crystal; space group; case; experiment; theory; result
cubic PbRbCl₃; -; -; -; r²SCAN+rVV10; atomic volume 35.4 Å³ per atom
beta-NiO₂H₂; -; transition: Néel; Curie-Weiss temperature 36 K (Curie-Weiss fit 90-300 K); r²SCAN+rVV10 fit to orders; "paramagnetic Curie temperature θ_p by total-energy mapping of magnetic orders 16 K; width of the magnon spectrum from mapping the energies of magnetic orders onto a spin model 15 meV; spin-wave velocity v_sw from exchange constants fitted to different magnetic orders 1.5 km s⁻¹"
lithium copper chromium sulfide LiCuCr₂S₄; Imma, no. 74; -; -; r²SCAN; atomic volume 15.8 Å³ per atom
MoSeS; P3m1, no. 156; -; -; optB86b-vdW; mass density 5.97 g/cm^3
YbSb₂O₄Cl; P2₁/c, no. 14; -; -; r²SCAN; net magnetization 0.00 μ_B/atom
thallium mercury fluoride TlHgF₃; R3c, no. 161; -; -; HSE; theoretical lowest direct bandgap 4.00 eV
Na₂TeO₃; Cc, no. 9; -; -; r²SCANh; "theoretical lowest direct bandgap 4.40 eV; mass density 4.14 g/cm^3"
Cs4MoO4(O2); C2; -; -; r²SCAN; atomic volume 26.7 Å³ per atom
intermetallic CeFeNi₄; Cmmm, no. 65; -; -; r²SCAN; "mass density 8.60 g/cm^3; formation energy ΔE_cp relative to the most competing phases -2 meV atom⁻¹; cohesive energy 4.81 eV per atom; D(E_F) 0.76 per eV per atom"
Na₃BO₃; P2₁/c, no. 14; -; -; r²SCAN; "mass density 2.54 g/cm^3; formation energy ΔE_cp relative to the most competing phases -73 meV atom⁻¹; cohesive energy 4.70 eV per atom"
Sb₂N₂H₅Cl₁₁; P1, no. 1; -; -; r²SCAN+D3; mass density 2.60 g/cm^3
NaPbO(BO3); Pnma; -; -; r²SCAN; "mass density 5.58 g/cm^3; cohesive energy 4.85 eV per atom"
cesium thallium fluoride CsTlF₃; Fm3̄m, no. 225; -; -; r²SCAN; "mass density 5.97 g/cm^3; formation energy ΔE_cp relative to the most competing phases -2 meV atom⁻¹; cohesive energy 3.52 eV per atom"
manganese rhenium fluoride MnReF₆; I4/m, no. 87; -; -; r²SCAN+U; "largest local moment 4.25 μB; magnetization 0.18 T"
γ-SnCsBr₃; -; start: r²SCAN; -; GW (G0W0 from r²SCAN); theoretical energy gap 1.85 eV
silver chromium sulfide AgCr₂S₄; R3m, no. 160; -; -; r²SCAN; E_f -0.73 eV per atom